initially bare α-Al2O3(0001), after replacing 2.9 O per nm² by S, reaction O(surface) + 1/2 S2(g) → S(surface) + 1/2 O2(g), simulation cell with a 1.37 nm² cross-section parallel to the surface / r2SCAN+rVV10 (remark: not checked against measurements; a rebuilt layer, which a real surface needn't reach) / mean differential reaction energy over the range from zero to this coverage 2.39 eV
W(110) + 10.6 Br/nm² (adsorbed on the bare surface), reaction 1/2 Br2(g) → Br(surface), simulation cell with a 0.85 nm² cross-section parallel to the surface / RPBE//r2SCAN+rVV10 (remark: r2SCAN+rVV10 missed its lab check) / mean differential reaction energy over the range from zero to this coverage -1.31 eV / ΔE_r averaged over the coverage interval starting at 7.1 nm⁻² and ending at this coverage -0.16 eV
Ru(10-10) + 26.2 H/nm² (adsorbed on the bare surface), reaction H(g) → H(surface), simulation cell with a 0.92 nm² cross-section parallel to the surface / RPBE//r2SCAN+rVV10 (remark: r2SCAN+rVV10 missed its lab check; r2SCAN+rVV10's magnetism here may be an artefact) / mean differential reaction energy over the range from zero to this coverage -2.44 eV
Ge(111) bearing one H per top Ge atom, following adsorption of 6.4 H per nm², reaction 1/2 H2(g) → H(surface), simulation cell with a 1.25 nm² cross-section parallel to the surface / HSE06//r2SCAN+rVV10 (remark: r2SCAN+rVV10 missed its lab check on metals; a rebuilt layer, which a real surface needn't reach) / mean differential reaction energy over the range from zero to this coverage 0.20 eV / ΔE_r averaged over the coverage interval starting at 4.8 nm⁻² and ending at this coverage 0.15 eV
initially bare 4H-SiC(11-20), after adsorbing 14.9 O per nm², reaction H2O(g) → O(surface) + H2(g), 1.07 nm² cell / HSE06//r2SCAN+rVV10 (remark: r2SCAN+rVV10 missed its lab check on metals; a lower structure may exist; a rebuilt layer, which a real surface needn't reach) / mean differential reaction energy over the range from zero to this coverage -1.18 eV
initially unpassivated InP(110) with iodine adsorbed to an areal density of 5.4 atoms/nm², reaction HI(g) → I(surface) + 1/2 H2(g), simulation cell with a 1.47 nm² cross-section parallel to the surface / HSE06//r2SCAN+rVV10 (remark: r2SCAN+rVV10 missed its lab check on metals; a rebuilt layer, which a real surface needn't reach) / mean differential reaction energy over the range from zero to this coverage -1.03 eV
Mo(211) + 2.1 Br/nm² (adsorbed on the bare surface), reaction HBr(g) → Br(surface) + 1/2 H2(g), simulation cell with a 0.97 nm² cross-section parallel to the surface / r2SCAN+rVV10 (remark: this method missed its lab check; its electronic state is in doubt; r2SCAN+rVV10's magnetism here may be an artefact) / mean differential reaction energy over the range from zero to this coverage -2.79 eV
hydroxylated monoclinic ZrO2 (001) slab, 7.5 bridging OH per nm², 7.5 OH per nm² replaced by Br, reaction OH(surface) + HBr(g) → Br(surface) + H2O(g), simulation cell with a 1.07 nm² cross-section parallel to the surface / rev-vdW-DF2//r2SCAN+rVV10 (remark: not checked against measurements) / mean differential reaction energy over the range from zero to this coverage 0.13 eV / ΔE_r averaged over the coverage interval starting at 5.6 nm⁻² and ending at this coverage 0.42 eV
rutile-type SnO2(110) slab with 2.3 HF per nm² adsorbed on its originally bare surface, reaction HF(g) → HF(surface, split or whole), simulation cell with a 1.29 nm² cross-section parallel to the surface / HSE06//r2SCAN+rVV10 (remark: not checked against measurements; sensitive to the slab's thickness) / mean differential reaction energy over the range from zero to this coverage -1.99 eV / ΔE_r averaged over the coverage interval starting at 1.6 nm⁻² and ending at this coverage -1.90 eV
Ir(100) + 10.2 I/nm² (adsorbed on the bare surface), reaction HI(g) → I(surface) + 1/2 H2(g), simulation cell with a 1.18 nm² cross-section parallel to the surface / RPBE//r2SCAN+rVV10 (remark: r2SCAN+rVV10 missed its lab check; a rebuilt layer, which a real surface needn't reach) / mean differential reaction energy over the range from zero to this coverage -0.73 eV
initially bare ZrN(100), after adsorbing 14.3 O per nm², reaction O(g) → O(surface), 0.84 nm² cell / RPBE//r2SCAN+rVV10 (remark: not checked against measurements; a rebuilt layer, which a real surface needn't reach; the slab may be too thin) / mean differential reaction energy over the range from zero to this coverage -6.13 eV
Pd(111) + 15.3 F/nm² (adsorbed on the bare surface), reaction HF(g) → F(surface) + 1/2 H2(g), simulation cell with a 0.79 nm² cross-section parallel to the surface / rev-vdW-DF2//r2SCAN+rVV10 (remark: r2SCAN+rVV10 missed its lab check; a rebuilt layer, which a real surface needn't reach; its electronic state is in doubt; r2SCAN+rVV10's magnetism here may be an artefact) / mean differential reaction energy over the range from zero to this coverage 0.76 eV